Simulation summary

1. amorphous In-Zn-O with In:Zn = 1:2, O atom (bonded to 1 In and 4 Zn; to 2 In and 3 Zn without the defect; 2.77 Å from the defect) at interstitial H (charge -1; as H on metal; nearest metals In at 1.9 Å, In at 1.9 Å, In at 3.1 Å, Zn at 3.1 Å and Zn at 3.2 Å): HSE06 on r²SCAN geometries (remark: such values missed their lab check; a learned potential made the glass; usually not the lowest form at this charge) quadrupole coupling C_Q of ¹⁷O 3.14 MHz
2. a-InGaZnO4 at a low density of 5.24 g/cm³, O atom (bonded to 2 Ga and 1 Zn; to 1 In, 2 Ga and 1 Zn without the defect; 3.40 Å from the defect) at an O vacancy (charge +2; the missing O was bonded to 1 In and 2 Ga; nearest metals Ga at 1.9 Å, Ga at 2.0 Å, In at 2.6 Å, In at 3.0 Å and Zn at 3.5 Å): r2SCAN (remark: such values missed their lab check; a learned potential made the glass) quadrupole coupling C_Q of ¹⁷O 4.78 MHz, field-gradient asymmetry η 0.66
3. amorphous 2:1:1 indium-gallium-zinc oxide, O atom (bonded to 3 In and 1 Ga; 3.03 Å from the defect) at interstitial H (charge -1; as H on metal; nearest metals Ga at 1.5 Å, In at 2.3 Å, In at 2.9 Å, In at 3.1 Å and In at 3.3 Å): r2SCAN (remark: such values missed their lab check; a learned potential made the glass; usually not the lowest form at this charge; includes a lasting rearrangement of the glass) quadrupole coupling C_Q of ¹⁷O 4.07 MHz, field-gradient asymmetry η 0.34
4. amorphous 5:1:6 indium-gallium-zinc oxide, O atom (bonded to 2 In and 2 Zn; 2.74 Å from the defect) at an O vacancy holding one H (charge -1; as H on metal; the missing O was bonded to 3 In; nearest metals In at 1.9 Å, In at 2.2 Å, In at 2.4 Å, In at 2.5 Å and Ga at 3.6 Å): r2SCAN (remark: such values missed their lab check; a learned potential made the glass; it may ionize in a larger cell; metals trap two of the electrons, and in HSE06 such forms are almost never as stable as charge +1; includes a lasting rearrangement of the glass) quadrupole coupling C_Q of ¹⁷O 1.13 MHz, field-gradient asymmetry η 0.54
5. amorphous 2:1:3 indium-gallium-zinc oxide, O atom (bonded to 1 In, 1 Ga and 2 Zn; 3.62 Å from the defect) at interstitial H (charge +1; as a hydroxyl; nearest metals Zn at 2.5 Å, Zn at 2.5 Å, In at 2.7 Å, Zn at 2.7 Å and In at 3.0 Å): LAK on r²SCAN geometries (remark: such values missed their lab check; a learned potential made the glass) quadrupole coupling C_Q of ¹⁷O 2.21 MHz
6. amorphous In2O3, O atom (bonded to 4 In at 2.17 to 2.23 Å), defect-free, quenched sample 2: r2SCAN (remark: such values missed their lab check; a learned potential made the glass) quadrupole coupling C_Q of ¹⁷O 2.64 MHz, field-gradient asymmetry η 0.46
7. amorphous 3:1:2 indium-gallium-zinc oxide, O atom (bonded to 2 In and 1 Ga at 1.82 to 2.12 Å), pristine, quenched model 1: LAK on r²SCAN geometries (remark: such values missed their lab check; a learned potential made the glass) quadrupole coupling C_Q of ¹⁷O 4.92 MHz
8. amorphous 4:2:3 indium-gallium-zinc oxide, O atom (bonded to 3 In and 1 Zn; 2.95 Å from the defect) at an O vacancy (charge +2; the missing O was bonded to 3 In and 1 Ga; nearest metals In at 2.0 Å, In at 2.4 Å, In at 2.7 Å, Ga at 2.9 Å and In at 3.2 Å): r2SCAN (remark: such values missed their lab check; a learned potential made the glass) quadrupole coupling C_Q of ¹⁷O -1.59 MHz, field-gradient asymmetry η 0.84
9. amorphous 1:1:2 indium-gallium-zinc oxide, O atom (bonded to 2 In and 2 Zn; 3.91 Å from the defect) at an O vacancy holding two H (charge 0; as two H on metals; the missing O was bonded to 1 In, 1 Ga and 2 Zn; nearest metals In at 1.9 Å, Zn at 2.4 Å, Zn at 2.4 Å, Ga at 2.7 Å and Zn at 3.4 Å): HSE06 on r²SCAN geometries (remark: such values missed their lab check; a learned potential made the glass; includes a lasting rearrangement of the glass) quadrupole coupling C_Q of ¹⁷O -3.02 MHz
10. amorphous 1:3:6 indium-gallium-zinc oxide, O atom (bonded to 2 Ga and 1 Zn; 3.73 Å from the defect) at an O vacancy (charge +2; the missing O was bonded to 1 Ga and 2 Zn; nearest metals Ga at 1.8 Å, Zn at 2.6 Å, Zn at 3.0 Å, Zn at 3.3 Å and Zn at 3.5 Å): r2SCAN (remark: such values missed their lab check; a learned potential made the glass; includes a lasting rearrangement of the glass) quadrupole coupling C_Q of ¹⁷O 5.93 MHz, field-gradient asymmetry η 0.54
11. amorphous In-Zn-O with In:Zn = 1:1, O atom (bonded to 2 In and 1 Zn; to 2 In and 2 Zn without the defect; 2.67 Å from the defect) at an O vacancy holding one H (charge +1; as H on metal; the missing O was bonded to 1 In and 3 Zn; nearest metals Zn at 1.9 Å, In at 1.9 Å, Zn at 2.1 Å, Zn at 2.6 Å and Zn at 3.3 Å): LAK on r²SCAN geometries (remark: such values missed their lab check; a learned potential made the glass) quadrupole coupling C_Q of ¹⁷O 3.86 MHz
12. amorphous In-Ga oxide (In:Ga = 1:5), O atom (bonded to 1 In and 2 Ga at 1.79 to 2.16 Å), defect-free, quenched sample 1: r²SCAN with semicore states (remark: such values missed their lab check; a learned potential made the glass) quadrupole coupling C_Q of ¹⁷O 5.19 MHz